Task: estimate the PBEsol result for tetragonal Ag1 La1 O1 in P4/nmm.
Answer: volume 20.5 Å³/atom

Task: estimate the r2SCAN result for Ag3BiO4 in P1 (remark: doubtful: it includes the strain energy of another functional's geometry).
Answer: energy relative to the I-42m order -66.36 meV/atom

Q: What does PBEsol give for CoAgCu6 in P2/m?
A: The density of states within about 0.2 eV of the Fermi level is 0.549 states/eV per atom, the spin polarisation near the Fermi level is -42.40 % and the largest spin moment on one atom is 1.423 μB.

Task: estimate the HSE06 result for cubic Al4 Ca1 La1 in F-43m.
Answer: volume 22.1 Å³/atom